Simulation summary

[MS-B86bl] FeZn₆ in Fm3̄m, FM spin arrangement (remark: doubtful: it includes the strain energy of another functional's geometry): formation energy = 0.02 eV/atom
[vdW-DF2] TiTa₂VS₈ in P2/m (remark: doubtful: it includes the strain energy of another functional's geometry): formation energy = -1.17 eV/atom